crystal & case & functional & result \\
\hline
intermediate of the gas-phase ligand exchange Rh(hfac)(CO)2 + Si2H6 → RhH(CO)2 + CF3C(O)CHC(CF3)OSiH2SiH3 & singlet, whose only reacting bonds are the old Rh-O and the new Rh-H; hfac: hexafluoroacetylacetonate & ωB97X-D3(BJ) & Rh-O distance (bond that the reaction breaks) 2.16 Å; Rh-O Mayer bond order (bond that the reaction breaks) 0.64; Si-H distance (bond that the reaction breaks) 2.64 Å; Si-H Mayer bond order (bond that the reaction breaks) 0.03; Rh-H distance (bond that the reaction forms) 1.54 Å; Rh-H Mayer bond order (bond that the reaction forms) 0.90 \\
gas-phase reaction Rh(OH)$_2$Cl + H$_2$O → Rh(OH)$_3$ + HCl & - & ωB97X-D3(BJ) & Rh-O distance (new bond in the first product) 1.82 Å; Rh-O Mayer bond order (new bond in the first product) 0.97; Hirshfeld charge on the Rh in the first product 0.51 e; H-Cl distance (new bond in the second product) 1.28 Å; H-Cl Mayer bond order (new bond in the second product) 0.99 \\
gas-phase reaction Rh(OH)$_2$F$_4$ + H$_2$O → Rh(OH)$_3$F$_3$ + HF & - & ωB97X-D3(BJ) & Rh-O distance (new bond in the first product) 1.94 Å; Rh-O Mayer bond order (new bond in the first product) 0.76; Hirshfeld charge on the Rh in the first product 0.84 e; H-F distance (new bond in the second product) 0.93 Å; H-F Mayer bond order (new bond in the second product) 0.97 \\